Simulation summary

When the gas-phase reaction Ir(C5Me5)(CO)2 → Ir(CO)2 + C5Me5 is calculated with a collision-limit estimate on r²SCAN-D4//PBE0-D3(BJ) (remark: not checked against measurements; spin-orbit coupling is treated only roughly), the log10 k_∞ (s⁻¹), upper bound, 200 °C is -21.3, the log10 k_∞ (s⁻¹), upper bound, 300 °C is -14.1 and the log10 k_∞ (s⁻¹), upper bound, 400 °C is -9.0.

When the gas-phase reaction TaCl4 → TaCl3 + Cl is calculated with a collision-limit estimate on ωB97M-V//PBE0-D3(BJ) (remark: not checked against measurements; spin-contaminated; a ground state's spin is unsure), the log10 k_∞ (s⁻¹), upper bound, 200 °C is -29.7, the log10 k_∞ (s⁻¹), upper bound, 300 °C is -21.7 and the log10 k_∞ (s⁻¹), upper bound, 400 °C is -16.1.

When the gas-phase reaction AsHCl2 → AsCl2 + H is calculated with a collision-limit estimate on ωB97M-V//PBE0-D3(BJ) (remark: not checked against measurements), the log10 k_∞ (s⁻¹), upper bound, 200 °C is -13.5, the log10 k_∞ (s⁻¹), upper bound, 300 °C is -8.2 and the log10 k_∞ (s⁻¹), upper bound, 400 °C is -4.6.

When the gas-phase reaction RuCpMe(CO)2 → RuCp(CO)2 + Me is calculated with a collision-limit estimate on ωB97M-V//PBE0-D3(BJ) (remark: not checked against measurements), the log10 k_∞ (s⁻¹), upper bound, 200 °C is -6.9, the log10 k_∞ (s⁻¹), upper bound, 300 °C is -2.4 and the log10 k_∞ (s⁻¹), upper bound, 400 °C is 0.7.

We ran a collision-limit estimate on ωB97M(2)//PBE0-D3(BJ) on the gas-phase reaction GaI2 → GaI + I (remark: not checked against measurements) and found that its log10 k_∞ (s⁻¹), upper bound, 200 °C is 4.3, its log10 k_∞ (s⁻¹), upper bound, 300 °C is 6.2 and its log10 k_∞ (s⁻¹), upper bound, 400 °C is 7.5.

We ran a collision-limit estimate on ωB97M-V//PBE0-D3(BJ) on the gas-phase reaction W(PF3)4 → W(PF3)3 + PF3 (remark: not checked against measurements) and found that its log10 k_∞ (s⁻¹), upper bound, 200 °C is 0.1, its log10 k_∞ (s⁻¹), upper bound, 300 °C is 3.4 and its log10 k_∞ (s⁻¹), upper bound, 400 °C is 5.7.

When the gas-phase reaction [Ag(iPr-amd)]2 → 2 Ag(iPr-amd) (iPr-amd: N,N'-diisopropylacetamidinato) is calculated with a collision-limit estimate on ωB97M-V//PBE0-D3(BJ) (remark: not checked against measurements), the log10 k_∞ (s⁻¹), upper bound, 200 °C is -10.3, the log10 k_∞ (s⁻¹), upper bound, 300 °C is -4.7 and the log10 k_∞ (s⁻¹), upper bound, 400 °C is -0.8.

When the gas-phase reaction Ga(allyl)Me2 → GaMe2 + allyl is calculated with a collision-limit estimate on ωB97M-V//PBE0-D3(BJ) (remark: not checked against measurements), the log10 k_∞ (s⁻¹), upper bound, 200 °C is -9.2, the log10 k_∞ (s⁻¹), upper bound, 300 °C is -4.4 and the log10 k_∞ (s⁻¹), upper bound, 400 °C is -1.0.

We ran a collision-limit estimate on r²SCAN-D4//PBE0-D3(BJ) on the gas-phase reaction RuCp(allyl)(CO) → RuCp(CO) + allyl (remark: not checked against measurements) and found that its log10 k_∞ (s⁻¹), upper bound, 200 °C is -16.7, its log10 k_∞ (s⁻¹), upper bound, 300 °C is -10.2 and its log10 k_∞ (s⁻¹), upper bound, 400 °C is -5.7.

When the gas-phase reaction ZnH(OMe) → Zn(OMe) + H is calculated with a collision-limit estimate on PBE0-D3(BJ) (remark: not checked against measurements), the log10 k_∞ (s⁻¹), upper bound, 200 °C is -19.1, the log10 k_∞ (s⁻¹), upper bound, 300 °C is -12.8 and the log10 k_∞ (s⁻¹), upper bound, 400 °C is -8.4.

When the gas-phase reaction GaCl2(hfac) → GaCl2 + hfac (hfac: hexafluoroacetylacetonato) is calculated with a collision-limit estimate on ωB97M-V//PBE0-D3(BJ) (remark: not checked against measurements), the log10 k_∞ (s⁻¹), upper bound, 200 °C is -25.5, the log10 k_∞ (s⁻¹), upper bound, 300 °C is -17.4 and the log10 k_∞ (s⁻¹), upper bound, 400 °C is -11.6.

We ran a collision-limit estimate on r²SCAN-D4//PBE0-D3(BJ) on the gas-phase reaction Hf(NMe2)3(OMe) → Hf(NMe2)3 + OMe (remark: not checked against measurements) and found that its log10 k_∞ (s⁻¹), upper bound, 200 °C is -34.2, its log10 k_∞ (s⁻¹), upper bound, 300 °C is -25.0 and its log10 k_∞ (s⁻¹), upper bound, 400 °C is -18.5.

We ran a collision-limit estimate on ωB97M-V//PBE0-D3(BJ) on the gas-phase reaction YCp2H → YCp2 + H (remark: not checked against measurements) and found that its log10 k_∞ (s⁻¹), upper bound, 200 °C is -19.3, its log10 k_∞ (s⁻¹), upper bound, 300 °C is -13.1 and its log10 k_∞ (s⁻¹), upper bound, 400 °C is -8.8.

When the gas-phase reaction In(allyl)Me2 → InMe2 + allyl is calculated with a collision-limit estimate on ωB97M(2)//PBE0-D3(BJ) (remark: not checked against measurements), the log10 k_∞ (s⁻¹), upper bound, 200 °C is -4.8, the log10 k_∞ (s⁻¹), upper bound, 300 °C is -0.7 and the log10 k_∞ (s⁻¹), upper bound, 400 °C is 2.2.

We ran a collision-limit estimate on ωB97M(2)//PBE0-D3(BJ) on the gas-phase reaction InMe2(SMe) → InMe2 + SMe (remark: not checked against measurements) and found that its log10 k_∞ (s⁻¹), upper bound, 200 °C is -15.7, its log10 k_∞ (s⁻¹), upper bound, 300 °C is -9.7 and its log10 k_∞ (s⁻¹), upper bound, 400 °C is -5.5.

We ran a collision-limit estimate on ωB97M(2)//PBE0-D3(BJ) on the gas-phase reaction AlH2(CF3) → AlH2 + CF3 (remark: not checked against measurements) and found that its log10 k_∞ (s⁻¹), upper bound, 200 °C is -19.7, its log10 k_∞ (s⁻¹), upper bound, 300 °C is -13.3 and its log10 k_∞ (s⁻¹), upper bound, 400 °C is -8.7.

We ran a collision-limit estimate on r²SCAN-D4//PBE0-D3(BJ) on the gas-phase reaction AlH2(hmds) → AlH2 + hmds (hmds: bis(trimethylsilyl)amido) (remark: not checked against measurements) and found that its log10 k_∞ (s⁻¹), upper bound, 200 °C is -28.6, its log10 k_∞ (s⁻¹), upper bound, 300 °C is -20.3 and its log10 k_∞ (s⁻¹), upper bound, 400 °C is -14.4.

We ran a collision-limit estimate on ωB97M-V//PBE0-D3(BJ) on the gas-phase reaction InCl2(OtBu) → InCl(OtBu) + Cl (remark: not checked against measurements) and found that its log10 k_∞ (s⁻¹), upper bound, 200 °C is -23.6, its log10 k_∞ (s⁻¹), upper bound, 300 °C is -16.5 and its log10 k_∞ (s⁻¹), upper bound, 400 °C is -11.5.

We ran a collision-limit estimate on PBE0-D3(BJ) on the gas-phase reaction Zr(CF3)(OMe)3 → Zr(OMe)3 + CF3 (remark: not checked against measurements) and found that its log10 k_∞ (s⁻¹), upper bound, 200 °C is -12.8, its log10 k_∞ (s⁻¹), upper bound, 300 °C is -7.1 and its log10 k_∞ (s⁻¹), upper bound, 400 °C is -3.1.

When the gas-phase reaction Rh(thd)(cod) → Rh(thd) + cod (cod: 1,5-cyclooctadiene, thd: 2,2,6,6-tetramethyl-3,5-heptanedionato) is calculated with a collision-limit estimate on ωB97M-V//PBE0-D3(BJ) (remark: not checked against measurements; the functionals disagree widely; spin-contaminated; a ground state's spin is unsure), the log10 k_∞ (s⁻¹), upper bound, 200 °C is -17.9, the log10 k_∞ (s⁻¹), upper bound, 300 °C is -11.1 and the log10 k_∞ (s⁻¹), upper bound, 400 °C is -6.3.

When the gas-phase reaction Rh(MeCp)(C2H4)2 → Rh(MeCp)(C2H4) + C2H4 is calculated with a collision-limit estimate on ωB97M(2)//PBE0-D3(BJ) (remark: not checked against measurements), the log10 k_∞ (s⁻¹), upper bound, 200 °C is -1.0, the log10 k_∞ (s⁻¹), upper bound, 300 °C is 2.4 and the log10 k_∞ (s⁻¹), upper bound, 400 °C is 4.7.

When the gas-phase reaction Zr(SiCl3)(NMe2)3 → Zr(NMe2)3 + SiCl3 is calculated with a collision-limit estimate on r²SCAN-D4//PBE0-D3(BJ) (remark: not checked against measurements), the log10 k_∞ (s⁻¹), upper bound, 200 °C is -13.4, the log10 k_∞ (s⁻¹), upper bound, 300 °C is -7.6 and the log10 k_∞ (s⁻¹), upper bound, 400 °C is -3.5.

We ran a collision-limit estimate on r²SCAN-D4//PBE0-D3(BJ) on the gas-phase reaction In(SiH3)3 → In(SiH3)2 + SiH3 (remark: not checked against measurements) and found that its log10 k_∞ (s⁻¹), upper bound, 200 °C is -7.4, its log10 k_∞ (s⁻¹), upper bound, 300 °C is -2.8 and its log10 k_∞ (s⁻¹), upper bound, 400 °C is 0.3.

We ran a collision-limit estimate on ωB97M-V//PBE0-D3(BJ) on the gas-phase reaction ZrCp2Me2 → ZrCpMe2 + Cp (remark: not checked against measurements) and found that its log10 k_∞ (s⁻¹), upper bound, 200 °C is -25.4, its log10 k_∞ (s⁻¹), upper bound, 300 °C is -17.2 and its log10 k_∞ (s⁻¹), upper bound, 400 °C is -11.4.

When the gas-phase reaction Ag(hfac)(SMe2) → Ag(hfac) + Me2S (hfac: hexafluoroacetylacetonato) is calculated with a collision-limit estimate on ωB97M-V//PBE0-D3(BJ) (remark: not checked against measurements), the log10 k_∞ (s⁻¹), upper bound, 200 °C is 6.0, the log10 k_∞ (s⁻¹), upper bound, 300 °C is 8.2 and the log10 k_∞ (s⁻¹), upper bound, 400 °C is 9.7.

We ran a collision-limit estimate on PBE0-D3(BJ) on the gas-phase reaction W(NtBu)2Cl2 → W(NtBu)2Cl + Cl (remark: not checked against measurements) and found that its log10 k_∞ (s⁻¹), upper bound, 200 °C is -30.9, its log10 k_∞ (s⁻¹), upper bound, 300 °C is -22.3 and its log10 k_∞ (s⁻¹), upper bound, 400 °C is -16.4.

When the gas-phase reaction As(OH)2 → As(OH) + OH is calculated with a collision-limit estimate on CCSD(T)//PBE0-D3(BJ) (remark: not checked against measurements), the log10 k_∞ (s⁻¹), upper bound, 200 °C is -20.7, the log10 k_∞ (s⁻¹), upper bound, 300 °C is -14.2 and the log10 k_∞ (s⁻¹), upper bound, 400 °C is -9.6.

We ran a collision-limit estimate on CCSD(T)//PBE0-D3(BJ) on the gas-phase reaction SiCl → Si + Cl (remark: not checked against measurements) and found that its log10 k_∞ (s⁻¹), upper bound, 200 °C is -30.7, its log10 k_∞ (s⁻¹), upper bound, 300 °C is -22.7 and its log10 k_∞ (s⁻¹), upper bound, 400 °C is -17.1.

We ran a collision-limit estimate on ωB97M(2)//PBE0-D3(BJ) on the gas-phase reaction LaCl3(CO) → LaCl3 + CO (remark: not checked against measurements) and found that its log10 k_∞ (s⁻¹), upper bound, 200 °C is 11.8 and its log10 k_∞ (s⁻¹), upper bound, 300 °C is 12.7.

We ran a collision-limit estimate on ωB97M-V//PBE0-D3(BJ) on the gas-phase reaction CrO2(NMe2)2 → CrO2(NMe2) + NMe2 (remark: not checked against measurements; unsure, as CCSD(T) disagrees) and found that its log10 k_∞ (s⁻¹), upper bound, 200 °C is -2.5, its log10 k_∞ (s⁻¹), upper bound, 300 °C is 1.5 and its log10 k_∞ (s⁻¹), upper bound, 400 °C is 4.2.

We ran a collision-limit estimate on ωB97M(2)//PBE0-D3(BJ) on the gas-phase reaction Te(iBu)Cl → TeCl + iBu (remark: not checked against measurements; spin-orbit coupling is treated only roughly) and found that its log10 k_∞ (s⁻¹), upper bound, 200 °C is -6.3, its log10 k_∞ (s⁻¹), upper bound, 300 °C is -1.9 and its log10 k_∞ (s⁻¹), upper bound, 400 °C is 1.2.

When the gas-phase reaction Mo(NtBu)2(Me-amd)2 → Mo(NtBu)2(Me-amd) + Me-amd (Me-amd: N,N'-dimethylacetamidinato) is calculated with a collision-limit estimate on ωB97M(2)//PBE0-D3(BJ) (remark: not checked against measurements), the log10 k_∞ (s⁻¹), upper bound, 200 °C is -12.5, the log10 k_∞ (s⁻¹), upper bound, 300 °C is -6.6 and the log10 k_∞ (s⁻¹), upper bound, 400 °C is -2.4.